With r²SCAN+rVV10//rev-vdW-DF2, we obtain for the reaction MoF6(g) + 3 H2O(g) → Mo(s) + 3/2 O2(g) + 6 HF(g) (remark: this method missed its lab check, putting depositions too far uphill) an electronic reaction energy of 8.99 eV, a reaction free energy with each gas at 1 bar (200 °C) of 6.48 eV, a reaction free energy with each gas at 1 bar (300 °C) of 6.00 eV and a reaction free energy with each gas at 1 bar (400 °C) of 5.52 eV.
With RPBE//rev-vdW-DF2, we obtain for the reaction Ru(acac)3(g) + 19/2 O3(g) → Ru(s) + 9 CO2(g) + 6 CO(g) + 21/2 H2O(g) (acac: acetylacetonate) (remark: this method missed its lab check, putting depositions too far uphill) an electronic reaction energy of -66.83 eV, a reaction free energy with each gas at 1 bar (200 °C) of -77.60 eV, a reaction free energy with each gas at 1 bar (300 °C) of -79.81 eV and a reaction free energy with each gas at 1 bar (400 °C) of -81.98 eV.